Calculated properties

Crystal & Space group & System & Method & Remark & Result \\
\hline
theta-Al2O3 & C2/m & interstitial Cl, in the lowest form on its migration path & HSE06 & a rival form or path lies close; not checked against measurements & relaxation volume (charge +1, Fermi level at the valence band top) 17.1 Å³; relaxation volume (charge +1, Fermi level at the conduction band bottom) 24.4 Å³ \\
baddeleyite-type HfO$_2$ & - & Ta$_\text{Hf}$–Mg$_\text{Hf}$ center, lowest formation energy configuration for each q & r²SCAN & not checked against measurements & relaxation volume (charge -1, Fermi level at the valence band top) -2.8 Å³; relaxation volume (charge -1, Fermi level at the conduction band bottom) -3.7 Å³; slope of the formation energy with tensile biaxial strain in the (001) plane (charge -1, Fermi level at the valence band top) 52 meV/%; slope of the formation energy with tensile strain under uniaxial stress along [100] (charge -1, Fermi level at the valence band top) -24 meV/% \\